Calculated properties

crystal & symmetry & case & theory & calculated band gap [eV] \\
\hline
Y$_2$ScInN$_4$ & Cm, #8 & (001) biaxial strain, ε = -2% & PBE0+D3(BJ)-ATM & 2.69 \\